{"formula": "FeCo3Ga2", "sg": "P4/mmm, #123", "case": "Zn dopant on a Fe site, 1 in every 4 substituted", "xc": "PBEsol", "length of lattice vector a [Å]": 2.846, "c-axis length [Å]": 8.391, "mean dopant–neighbour distance over the 8 closest atoms [Å]": 2.456, "change in cell volume per atom [%]": -0.122}